{"compound": "Ir(111) clean surface", "system": "reaction NH2* → NH* + H* (ligand's decomposition on a metal; following NH3 → NH2* + H), 1.02 nm² cell", "method": "r²SCAN+rVV10", "remark": "not checked against measurements", "reaction energy [eV]": -0.08}
{"compound": "loss of one H atom from adsorbed HCHO to the Ru(0001) surface, leaving HCO* and H*, at a C₂H₅ precoverage of 5.9 per nm²", "system": "1.02 nm² cell", "method": "rev-vdW-DF2", "remark": "not checked against measurements; the layer rearranges into a higher form than its reference, and a lower one may exist; an adsorbed state may be short-lived", "reaction energy (each species adsorbed separately) [eV]": -0.39}
{"compound": "the reaction AlH2(N(CH3)3)* → AlH2* + N(CH3)3* on Al/Ru-terminated RuAl(110)", "method": "RPBE//rev-vdW-DF2", "remark": "this method puts whole depositions too far uphill", "reaction energy (each species adsorbed separately) [eV]": 0.69}
{"compound": "LiF (100)", "system": "ligand transfer F* + Ga(NMe2)3 → NMe2* + GaF(NMe2)2, which hands NMe2 to a top Li atom (originally bonded to 5 F), 1.18 nm² cell", "method": "r²SCAN+rVV10", "remark": "not checked against measurements; the product has a lower form", "reaction energy (from the separated reactants to the separated products) [eV]": 3.18}
{"compound": "reaction Ni(tmeda)(C2H5)Cl* → Ni(tmeda)Cl* + C2H5* on Al-terminated Ni2Al3(10-11)", "system": "tmeda: tetramethylethylenediamine", "method": "r²SCAN+rVV10//rev-vdW-DF2", "remark": "this method puts whole depositions too far uphill; a bond is so stretched that an adsorbate may be little more than its pieces; a pose with a barely broken bond is lower", "reaction energy (each species adsorbed separately) [eV]": -1.76}
{"compound": "elementary step BH₃* ⟶ BH₂* + H* on a Rh(111) surface precovered with hexafluoroacetylacetonate at 1.3 nm⁻²", "system": "1.57 nm² cell, hfac: hexafluoroacetylacetonate", "method": "rev-vdW-DF2", "remark": "not checked against measurements", "reaction energy (each species adsorbed separately) [eV]": -0.06}
{"compound": "the reaction CHCHC* → CHC* + CH* on Si/Ti-terminated Ti5Si3(0001)", "method": "optB88-vdW//rev-vdW-DF2", "remark": "not checked against measurements; the program warned about an electronic state", "reaction energy (each species adsorbed separately) [eV]": -0.86}
{"compound": "Ge(001)-(2×1):H surface, apart from the reacting sites", "system": "reaction GeH2* → Ge* + H2(g) (elimination from an adsorbed fragment; the group's H leaves with one of its own H atoms) bridging neighbouring atoms of two dimers in one row (Ge and Ge), 2.56 nm² cell", "method": "HSE06-D3(BJ)//r²SCAN+rVV10", "remark": "not checked against measurements", "reaction energy (to the separated products) [eV]": 0.58, "reaction energy (to the adsorbed products, before desorption) [eV]": 0.55, "desorption energy of the gaseous product [eV]": 0.04}
{"compound": "the reaction SiHF2* → SiHF* + F* on Pt(111)", "method": "r²SCAN+rVV10//rev-vdW-DF2", "remark": "not checked against measurements", "reaction energy (each species adsorbed separately) [eV]": 1.44}
{"compound": "decomposition of Si₂H₆* to SiH₃SiH₂* + H* over silicon-terminated tetragonal WSi₂(112) with preadsorbed fluorine (16.9 atoms/nm²)", "system": "1.24 nm² cell", "method": "rev-vdW-DF2", "remark": "not checked against measurements; the surface itself rearranges; the layer rearranges into a lower form than its reference; the layer has a lower arrangement that the search missed; may include a further rebuilding of the surface", "reaction energy (each species adsorbed separately) [eV]": 0.40}
{"compound": "dissociation of adsorbed CH₃N(CH₂)CH₂CH₂N(CH₃)CH₃ into adsorbed CH₃N(CH₃)CH₂CH₂NCH₃ and CH₂ on the Al-terminated NiAl(100) surface", "method": "rev-vdW-DF2", "remark": "not checked against measurements", "reaction energy (each species adsorbed separately) [eV]": -1.10}
{"compound": "amorphous SiO2 with 4.1 OH per nm²", "system": "reaction O-H* + O-SiMe2Cl* → (O)2SiMe2* + HCl (later ligand exchange; following O-H* + SiMe2Cl2 → O-SiMe2Cl* + HCl; the grafted Si is bonded to one O of the surface), 1.45 nm² cell", "method": "ωB97M-V//r²SCAN+rVV10 with a CCSD(T) cluster correction", "remark": "not checked against measurements; one patch of a glass that a learned potential made", "reaction energy (to the separated products) [eV]": 0.46, "reaction energy (to the adsorbed products, before desorption) [eV]": 0.20, "desorption energy of the gaseous product [eV]": 0.26}
{"compound": "H-covered Si(110) surface, apart from the reacting sites", "system": "reaction CH3* + H* → CH4(g) (recombinative desorption) at two top atoms that face each other across a trough (Ge-CH3 and Ge-H), 1.25 nm² cell", "method": "rev-vdW-DF2//r²SCAN+rVV10", "remark": "not checked against measurements; a state with two lone dangling bonds may have a lower, spin-polarized form", "reaction energy (to the separated products) [eV]": 1.20, "reaction energy (to the adsorbed products, before desorption) [eV]": 1.10, "desorption energy of the gaseous product [eV]": 0.10}
{"compound": "non-crystalline SiC hydrogenated to 42 at.% H (cell formula Si₄₀C₄₄H₆₀)", "system": "reaction Si-H + H2S → Si-SH + H2 of one molecule with one Si-H bond, at one 1.48 Å bond picked as typical, with the attacked Si bonded to 1 H, 1 C and 2 Si, and the leaving H to 1 Si", "method": "rev-vdW-DF2 on r²SCAN+rVV10 geometries", "remark": "the same calculation in r2SCAN+rVV10 missed its lab check on reaction energies; the glass is a bond-switching model", "reaction energy (from the free gas and the empty glass, with the by-product removed to the gas, negative if favourable) [eV]": 0.32}
{"compound": "the reaction Hf(CH3O)(MeCp)(CH3)* → Hf(CH3O)(CH3)* + (MeCp)* on Hf/N-terminated HfN(100)", "method": "optB88-vdW//rev-vdW-DF2", "remark": "this method puts whole depositions too far uphill", "reaction energy (each species adsorbed separately) [eV]": 0.55}
{"compound": "decomposition of Si₃H₈* to SiH₃SiHSiH₃* + H* over silicon-terminated tetragonal MoSi₂(112) with preadsorbed iodine (5.6 atoms/nm²)", "system": "1.24 nm² cell", "method": "rev-vdW-DF2", "remark": "not checked against measurements; the surface itself rearranges; the layer rearranges into a higher form than its reference, and a lower one may exist; the search may have missed a lower arrangement of the layer", "reaction energy (each species adsorbed separately) [eV]": 0.00}
{"compound": "(011̄2) surface of α-AlF₃ at its pentacoordinate site", "system": "ligand transfer F* + HBr → Br* + HF, which hands Br to a top Al atom (originally bonded to 5 F), 1.92 nm² cell", "method": "rev-vdW-DF2//r²SCAN+rVV10", "remark": "not checked against measurements; the ligand ends on another atom", "reaction energy (from the separated reactants to the separated products) [eV]": 0.38}
{"compound": "H-Si(111) surface with each top Si atom singly terminated", "system": "etch step (*Si)SiI3 + I2(g) → *SiI + SiI4(g) (I2 breaking the last Si-Si back bond; once the site has reacted with 2 HI), 1.15 nm² cell", "method": "RPBE//r²SCAN+rVV10", "remark": "not checked against measurements; may include the relief of strain in an etched pit; other bonds change too", "reaction energy (from the separated reactants to the separated products) [eV]": -2.13, "reaction energy (from the separated reactants to the adsorbed products, before desorption) [eV]": -1.98, "desorption energy of the gaseous product [eV]": -0.14}
{"compound": "reaction Ni(EtCp)2* + H* → Ni(EtCp)* + EtCpH* on Ni/Si-terminated NiSi(010) (axes b < a < c)", "system": "EtCpH: 1-ethylcyclopentadiene", "method": "optB88-vdW//rev-vdW-DF2", "remark": "this method puts whole depositions too far uphill", "reaction energy (each species adsorbed separately) [eV]": -2.36}
{"compound": "the reaction HCOOH* + F* → HCOO* + HF* on Mo(321) precovered with 10.8 F per nm²", "system": "1.11 nm² cell", "method": "optB88-vdW//rev-vdW-DF2", "remark": "not checked against measurements", "reaction energy (each species adsorbed separately) [eV]": 0.17}
{"compound": "Al(CH₃)₃I* → Al(CH₃)₃* + I* on the Al-terminated D0₂₃ ZrAl₃(110) surface", "method": "rev-vdW-DF2", "remark": "this method puts whole depositions too far uphill; an adsorbate has partly split", "reaction energy (each species adsorbed separately) [eV]": -0.69}
{"compound": "otherwise clean AlN(10-10)", "system": "reaction Ga(CH3)2* → GaCH3* + CH3* (decomposition of an adsorbed fragment; the group's CH3 moves to a surface Al atom that is three or more bonds from its site, and its Ga atom bonds to a surface N atom that is two bonds from its site) at two bonded surface atoms (Al-H and N-Ga(CH3)2), 1.23 nm² cell", "method": "RPBE//r²SCAN+rVV10", "remark": "not checked against measurements", "reaction energy [eV]": 0.02, "reaction energy (to the product, at the best site found) [eV]": -0.12}
{"compound": "reaction Mo(N(CH3)2)4* + H* → Mo(N(CH3)2)3* + HN(CH3)2* on Si-terminated Mo5Si3(110)", "method": "r²SCAN+rVV10//rev-vdW-DF2", "remark": "this method puts whole depositions too far uphill", "reaction energy (each species adsorbed separately) [eV]": -0.82}
{"compound": "clean Y₂O₃(111) surface of the bixbyite phase", "system": "ligand transfer O* + PCl3 → O-PCl2* + Cl*, which hands Cl to a top Y atom (originally bonded to 5 O), 1.94 nm² cell", "method": "rev-vdW-DF2//r²SCAN+rVV10", "remark": "not checked against measurements; the ligand ends on another atom", "reaction energy (from the separated reactants to the product) [eV]": -3.29, "reaction energy (from the separated reactants to the product, at the best site found) [eV]": -3.77}